First-principles data

AM05 gives Pb2TiTaO6 [P4/mmm] an atomic volume of 12.7 Å³ per atom. Stillinger-Weber (force field) gives ordered CdS0.5Te0.5 [Cm] an atomic volume of 29.1 Å³ per atom.